Computed values

When atomic C adsorbed on the Al-terminated (110) surface of D0₂₃ ZrAl3 (surface cell area 1.47 nm²) is calculated with rev-vdW-DF2 (remark: lies above a mixture of thinner and denser layers in rev-vdW-DF2), the work function for an areal density of 2.0 adsorbates per nm² is 4.35 eV. We ran DFT (r2SCAN) on a suspended (110)-oriented film, 3.11 nm in thickness, of CuAl2 (space group I4/mcm) (29-layer slab, Al-terminated on both sides, outermost Al–Al interlayer spacing 1.35 Å before relaxation, ordered F adlayer on the top surface at 4.9 atoms/nm²) (remark: this method missed its lab check on elements' work functions) and found that its average work function of the top and bottom surfaces is 4.29 eV. When initially bare Co(0001), after adsorbing 4.8 H per nm² (0.63 nm² cell) is calculated with rev-vdW-DF2//r²SCAN+rVV10 (remark: r2SCAN+rVV10 missed its lab check on level shifts), the WF is 5.19 eV and the work-function difference, modified minus unmodified surface is -0.05 eV. We ran r²SCAN+rVV10 on O-adsorbed NiSi(010) (14.2 atoms/nm² on the bare surface, Pnma setting with b shortest) (1.13 nm² surface cell) (remark: a rebuilt layer, which a real surface needn't reach; the starting surface has a lower form) and found that its WF is 5.58 eV and its work-function difference, modified minus unmodified surface is 0.79 eV. We ran rev-vdW-DF2//r²SCAN+rVV10 on initially bare cubic TaN(100), after adsorbing 1.3 H per nm² (0.77 nm² cell) (remark: the starting surface has a lower form) and found that its WF is 3.93 eV and its work-function difference, modified minus unmodified surface is 0.42 eV. When a suspended (001)-oriented film, 2.98 nm in thickness, of TiSi2 (space group Fddd) (cell axes a, b, c in order of increasing length, atomic layers: 14, adsorbate: ordered atomic H on the top side, areal density: 5.1 atoms/nm²) is calculated with PBEsol on rescaled r²SCAN geometries (remark: this method missed its lab check on elements' work functions), the average work function of the top and bottom surfaces is 3.84 eV. We ran RPBE on rescaled r²SCAN geometries on a free-standing 1.26 nm diameter [111] nanowire of TiN (space group Fm-3m) (96 atoms per repeat, as Ti48N48) (remark: this method missed its lab check on elements' work functions) and found that its work function Φ is 3.13 eV. We ran rev-vdW-DF2 on an adlayer of Cp on Ir(100) (1.86 nm² cell) and found that its work function for an areal density of 0.5 adsorbates per nm² is 5.22 eV, its mean Bader charge per adsorbate at 0.5 per nm² is -0.10 e, its work function for an areal density of 1.1 adsorbates per nm² is 4.74 eV, its mean Bader charge per adsorbate at 1.1 per nm² is -0.15 e, its work function for an areal density of 1.6 adsorbates per nm² is 4.36 eV and its mean Bader charge per adsorbate at 1.6 per nm² is -0.20 e.